Calculated properties

When TiLiO₂ (R3m, No. 160) is calculated with DFT (LDA), the calculated E_gap is 0.00 eV.